We ran harmonic transition-state theory on rev-vdW-DF2 on the reaction H2* → 2 H* on Al-terminated RuAl(100) precovered with 1.9 tmm per nm² (1.07 nm² cell, tmm: trimethylenemethane) (remark: this method missed its lab check on clean surfaces' barriers) and found that its log10 of the rate constant of the forward reaction in s⁻¹ at 200 °C is 2.3, its log10 of the rate constant of the forward reaction in s⁻¹ at 300 °C is 3.6, its log10 of the rate constant of the forward reaction in s⁻¹ at 400 °C is 4.5, its 300 °C reverse rate constant per site at unit coverages, log10(k/s⁻¹) is 3.6 and its log10 γ (reaction probability per gas-phase collision with the surface, no blocking by the layer, 300 °C) is -8.1.